Calculated properties

r2SCAN+rVV10//rev-vdW-DF2 gives the surface reaction NH3* → NH2* + H* over Ru(0001) at a Me-amd coverage of 1.9 per nm² (1.59 nm² cell, Me-amd: N,N'-dimethylacetamidinate) (remark: the same calculation in rev-vdW-DF2 missed its lab check on clean surfaces' barriers; the clean surface's cell may differ in width) a TS energy shift, covered minus clean surface, gas-referenced of 0.33 eV.